DFT results

compound & symmetry & system & theory & result \\
\hline
cubic Co6 Pd1 Rh1 & No. 225 & double counting: fixed, bands: pbesol, kelvin: 600 & PBEsol+DMFT at 600 K with a fixed double counting, paramagnetic & paramagnet's gap by DMFT 0.0 eV; mass enhancement by DMFT 2.50; electronic heat capacity coefficient γ by DMFT, per formula unit 140.2 mJ/(mol K²); paramagnet's largest lasting local moment along one axis by DMFT 1.00 μB; largest instantaneous local moment along one axis by DMFT 1.71 μB \\
monoclinic Be1 C2 Ca1 O6 & No. 15 & - & G₀W₀@r2SCAN, before the exciton & calculated band gap by G0W0, before the exciton 8.94 eV \\
triclinic Cu5 O4 & No. 2 & - & r2SCAN+U & density 6.49 g/cm³; energy above competing phases 43 meV/atom \\
Sc4TiN4 & I4/m & - & r2SCAN+DMFT at 600 K with a fixed double counting & magnetic ions' share of the states at the poorer edge of the gap by DMFT, taken as 0 if there is no gap or a wide band sets it 0.00 % \\
hexagonal Ba3 La2 Sb4 & No. 193 & - & r²SCAN & volume 37.1 Å³ per atom \\
triclinic Au$_2$CmBr$_5$ & No. 2 & - & r2SCAN+rVV10 & density 7.50 g/cm³; energy above competing phases 13 meV/atom; cohesive energy 3.47 eV/atom \\
tetragonal Be1 Mg1 O2 & No. 92 & - & r²SCAN & formation energy -2.85 eV per atom \\
tetragonal Cr2 Nb3 O12 W1 & No. 109 & - & r2SCAN+U & calculated band gap 0.16 eV \\